Computed values

Cu6Sn (R-3m) by DFT-r2SCAN → volume 13.0 Å³ per atom
monoclinic LuGd$_3$Mn$_2$Ga$_6$ (C2/m, no. 12) by PBE+U → a 15.53 Å, b-axis lattice constant 8.963 Å, c 6.950 Å, cell angle beta (conventional cell) 90.30 deg